Computed values

Within DFT (PBEsol), KCsTeCl₆ [F4̄3m] (-2% axial strain in the [110] direction) (remark: doubtful) is found to have an electron effective mass m* of 0.65 mₑ.
Within MACE-MPA-0 (machine-learned potential), Ge₃N₂O₃ [Cmc2₁] (remark: without LO-TO splitting) is found to have a highest-frequency Γ mode without LO–TO splitting of 857 1/cm.